Calculated properties

Calculations on Au2SbSr2 (Immm, No. 71) with r2SCAN+rVV10 yield an enthalpy of formation of -0.85 eV/atom.

Calculations on AgPS3 (C2/m, No. 12) with r2SCAN meta-GGA yield an enthalpy of formation of -0.24 eV/atom.

Calculations on AlO5SrTc (C2/c, No. 15) with r2SCAN meta-GGA yield an enthalpy of formation of -2.58 eV/atom.

Calculations on Ba(C2H2O4)(C2O4)·2H2O (C2/c) with r2SCAN+rVV10 yield an enthalpy of formation of -1.40 eV/atom.

With r2SCAN meta-GGA, we obtain for La2MnO2Se2 (Cmc21) an enthalpy of formation of -2.70 eV/atom.

With r2SCAN meta-GGA, we obtain for CoCrIr6 (P4/mmm, No. 123) an enthalpy of formation of -0.10 eV/atom.

With r2SCAN+U, we obtain for ClLiMoO4V (P21/m, No. 11) an enthalpy of formation of -2.08 eV/atom.

Calculations on AuPd2Sc2 (P4/mbm, No. 127) with r2SCAN meta-GGA yield an enthalpy of formation of -0.85 eV/atom.

Calculations on Ga3Mg3Pt2 (Cmcm, No. 63) with r2SCAN meta-GGA yield an enthalpy of formation of -0.61 eV/atom.

Calculations on C4H6AgN3O3S (P-1, No. 2) with r2SCAN+rVV10 yield an enthalpy of formation of -0.13 eV/atom.

Calculations on Ir3La2PtSn4 (P-4m2, No. 115) with r2SCAN meta-GGA yield an enthalpy of formation of -0.73 eV/atom.

Calculations on AsFRaZn (P4/nmm, No. 129) with r2SCAN meta-GGA yield an enthalpy of formation of -2.04 eV/atom.

Calculations on B4Rh5Y2 (Fmmm, No. 69) with r2SCAN meta-GGA yield an enthalpy of formation of -0.79 eV/atom.

With r2SCAN meta-GGA, we obtain for C2SnZnZr4 (P-6m2, No. 187) an enthalpy of formation of -0.74 eV/atom.

With r2SCAN meta-GGA, we obtain for Li2O7P2Pb (R32, No. 155) an enthalpy of formation of -2.30 eV/atom.

With r2SCAN meta-GGA, we obtain for AlInO6Ru (P-31c, No. 163) an enthalpy of formation of -1.79 eV/atom.